Simulation summary

[DFT (r2SCAN)] InS (space group Pnnm), +3% shear strain between [100] and [001]: mean distance to the nearest neighbour = 2.525 Å, shortest distance from In to its first shell of neighbours = 2.525 Å, longest distance from In to its first shell of neighbours = 2.800 Å